{"formula": "rubidium protactinium oxide (Rb3PaO4)", "sg": "P2/c", "xc": "r2SCAN", "V/N [Å3/atom]": 20.5}
{"formula": "silver uranium selenide (AgUSe3)", "sg": "R-3", "xc": "r2SCAN+rVV10", "avg. Bader charge (Ag) [e]": 0.44, "avg. Bader charge (U) [e]": 1.97, "avg. Bader charge (Se) [e]": -0.80}
{"formula": "VOF2", "sg": "C2", "xc": "r2SCAN+U", "B0 [GPa]": 31}
{"formula": "bismuth indium selenide (Bi2InSe4)", "sg": "R-3m", "xc": "r2SCAN+rVV10", "λ_dip (reflectance) [nm]": 580, "minimum reflectance of the dip [%]": 42}
{"formula": "strontium copper silicide (SrCu6Si4)", "sg": "P-6m2", "xc": "r2SCAN", "avg. Bader charge (Sr) [e]": 1.31, "avg. Bader charge (Cu) [e]": -0.11, "avg. Bader charge (Si) [e]": -0.16}
{"formula": "Ge(SO4)2·2H2O", "sg": "P2_1/c", "xc": "r2SCAN+rVV10", "S 3p PDOS per atom integrated over occupied states": 1.3, "VBM-referenced center of mass of the occupied S 3p partial DOS [eV]": -6.12, "O 2p PDOS per atom integrated over occupied states": 4.9, "VBM-referenced center of mass of the occupied O 2p partial DOS [eV]": -3.21}
{"formula": "intermetallic HfPd5", "sg": "Cmmm", "xc": "r2SCAN", "elastic stiffness constant C44 [GPa]": 97.5, "elastic stiffness constant C55 [GPa]": 92.0, "elastic stiffness constant C66 [GPa]": 96.9}
{"formula": "barium bismuth oxide (Ba11Bi9O30)", "sg": "P-1", "xc": "r2SCAN", "DOS at the Fermi level [per eV per atom]": 0.14}
{"formula": "yttrium aluminum telluride (Y5Al2Te)", "sg": "I4/mcm", "xc": "r2SCAN", "PDOS(EF) of yttrium 4d orbitals per eV per atom of Y": 1.14, "PDOS(EF) of aluminum 3p orbitals per eV per atom of Al": 0.28, "PDOS(EF) of tellurium 5s orbitals per eV per atom of Te": 0.012, "PDOS(EF) of tellurium 5p orbitals per eV per atom of Te": 0.053}
{"formula": "lanthanum silver silicide (La2AgSi3)", "sg": "Fmmm", "xc": "r2SCAN", "elastic stiffness constant C44 [GPa]": 58.4, "elastic stiffness constant C55 [GPa]": 68.0, "elastic stiffness constant C66 [GPa]": 57.0}
{"formula": "intermetallic BaIr4Bi12", "sg": "Im-3", "xc": "r2SCAN+rVV10", "PDOS(EF) of barium 5d orbitals per eV per atom of Ba": 0.25, "PDOS(EF) of iridium 5d orbitals per eV per atom of Ir": 0.57, "PDOS(EF) of bismuth 6s orbitals per eV per atom of Bi": 0.077, "PDOS(EF) of bismuth 6p orbitals per eV per atom of Bi": 0.26}
{"formula": "Ag4SiP8", "sg": "I4_1/a", "xc": "r2SCAN", "formation energy per atom [eV per atom]": -0.07}